Si on Hf's site near the interface of monoclinic HfO2(001) on amorphous SiO2 (3.9 Å into the monoclinic HfO2 layer from interface 1, 7-fold coordinated by O) was studied in HSE (remark: one site in one model; a metastable level; includes a wider rearrangement of the stack; involves a charge at which the stack's own anions bond to each other; this method missed its lab check), where its transition level above valence band of monoclinic HfO2 (+2/+1) equals 1.74 eV, its transition level below conduction band of monoclinic HfO2 (+2/+1) equals 3.94 eV, its transition level above valence band of amorphous SiO2 (+2/+1) equals 2.30 eV and its transition level below conduction band of amorphous SiO2 (+2/+1) equals 5.18 eV.